r2SCAN predicts that the neutral Bi_{I} defect in a sheet of Bi2O2BrI (24-atom cell) (remark: doubtful) has a computed largest energy gap near the Fermi level of 0.318 eV and a computed E_LUMO − E_HOMO of 0.276 eV. vdW-DF-C09 gives a (10-10) thin film of Rh2Mg (about 13 Å thick) a WF of 3.9 eV. MS-PBEl predicts that the (101) surface plane of L10 IrV (P4/mmm, tetragonal) (4.4 Å film) has a WF of 4.6 eV. SevenNet-l3i5 (machine-learned potential) gives tetragonal AlRu2Ta3 (P4/mmm, tetragonal) an elastic modulus C44 of 44.86 GPa, a Poisson's ratio from the Hill-averaged bulk and shear moduli of 0.425, a longitudinal wave velocity of the polycrystalline aggregate of 4.232 km/s, a transverse wave speed c_T in a polycrystalline solid of 1.529 km/s and a Θ_D (elastic) of 203.8 K. rVV10 predicts that a two-dimensional crystal of monoclinic WTaS3Se (Cm, monoclinic) (2 layers) (remark: doubtful) has a WF of 6.0 eV. HISS predicts that monoclinic BeMgSe2 (Cm, monoclinic) has a computed minimum direct band gap of 4.320 eV and a hole conductivity effective mass (directional harmonic mean) of 0.492 m_e. BEEF-vdW gives a (110) thin film of AgIr2Mg3 (about 11 Å thick (on the ordered crystal's own axes), with Au for the outermost Ag) a density of states within about 0.2 eV of the Fermi energy of 0.432 states/eV per atom. BEEF-vdW predicts that the (001) surface plane of orthorhombic AlGa2Ca (Pnma, orthorhombic) (11.2 Å film) (remark: doubtful: it includes the strain energy of another functional's geometry) has a surface formation energy of 0.9 J m⁻². PET-OMat-S (machine-learned potential) predicts that the In_{Zn} defect in tetragonal BiZn2Y5 (I4/mcm, tetragonal) (1 in 8) has a ΔE_sub of -0.3 eV. HSE03 predicts that Hf3Cr3As2P (P-6) has a volume of 15 Å3/atom. r2SCAN+D3(BJ) gives a sheet of Zr2TiS6 (C2/m) (1 layer) a formation energy from the elements of -1.7 eV per atom. r2SCAN gives GaAlNSb (Cc) a m_e* of 0.10 m_e. r2SCAN+rVV10 predicts that the (101) surface of V5Cr4Zn (P4/mmm) (5.7 Å film) has a density of states within about 0.2 eV of the Fermi energy of 1.113 states/eV per atom. r2SCAN predicts that trigonal Co2Cu9Sb (P-3m1, trigonal) (remark: not the ground state) has a formation energy from the elements of 0.1 eV per atom. DD-r2SCANH predicts that orthorhombic Li2BF5 (Fddd, orthorhombic) has a computed largest energy gap near the Fermi level of 14.22 eV and a computed E_LUMO − E_HOMO of 14.22 eV. r2SCAN+D3(BJ) predicts that Br substituting for Se (6-fold site) in Sb2SeTe2 (P-1) (1 in 6) has a unit cell dimension a of 4.289 Å, a cell parameter along the b axis of 11.05 Å, a c lattice constant of 11.29 Å, a mean distance between the dopant and its 6 nearest neighbours of 3.177 Å and a volume change per atom of 1.424 %. HSE06 predicts that the neutral V_{Y} defect in rhombohedral Y3Ca5S8 (R-3m, rhombohedral) (32-atom cell, from the pure elements) (remark: doubtful: it includes the strain energy of another functional's geometry) has an E_form of 1.6 eV. LDA gives monoclinic SnCa4GeTe6 (C2/m, monoclinic) a volume of 30 Å3/atom. HSE06 gives the (100) surface plane of tetragonal MnMg3O4 (I4/mmm, tetragonal) (4.3 Å film) (remark: not the ground state) a CBM depth below vacuum of 1.7 eV. optB88-vdW gives orthorhombic Ge2N2S (Cmc2_1, orthorhombic) (remark: doubtful) a hole conductivity effective mass (directional harmonic mean) of 0.954 m_e. LDA+SOC predicts that hexagonal GaBa (P6_3/mmc, hexagonal) has a density of states within about 0.2 eV of the Fermi energy of 1.062 states/eV per atom. SCAN+rVV10 gives a neutral Cd vacancy (site 3 of 4) in PbCd7S8 (Amm2) (32-atom cell) (remark: doubtful) a net magnetic moment of the simulation cell (spin only) of 0.117 μB and a largest single-site spin moment (m_max) of 0.018 μB. LDA gives a (101) thin film of Sr2Sb2Te (about 12 Å thick (on the ordered crystal's own axes)) (remark: doubtful) a WF of 2.8 eV. r2SCAN+rVV10 predicts that tetragonal Bi2AuY (P4/mmm, tetragonal) has a density of states within about 0.4 eV of the Fermi energy of 0.461 states/eV per atom.